## Ta3Rh5 (Cmmm), -2.4% biaxial strain in the (010) plane
GGA-PBEsol results
volume: 15 Å³/atom

## LiTaF6 (P42/mcm)
LDA (VWN) results
calculated band gap: 5.8 eV